First-principles data

Hf6O (R-3) was studied in r2SCAN meta-GGA, where its net spin moment equals 0.0 μB per atom.